Computed values

Formula  Symmetry  Theory  Average volume per atom [Å³ per atom]
Zr₃Sr₂BaO₉  P4/mmm  MACE-MPA-0+D3(BJ) (machine-learned potential)  14.8
Li2MgTiSe4  I-4  PBEsol  24.4